- wurtzite ZnSe (P63mc): WC (remark: doubtful: it includes the strain energy of another functional's geometry) energy relative to the rock-salt phase -253.3 meV atom⁻¹
- BiTe (F-43m): GFN1-xTB (tight binding) energy relative to the rock-salt phase 647.5 meV atom⁻¹